Computed values

near-interface N vacancy in SiO2/Si3N4, a-Si3N4 side, 3.6 Å from interface 2, site with 3 Si nearest neighbors
functional: r2SCAN
remark: one site in one model; the glass itself may hold the carrier; not converged with the cell's size; the same calculation in HSE06 missed its lab check
trap energy ET − EV for the +1/0 transition, with respect to the a-Si3N4 valence band: 0.95 eV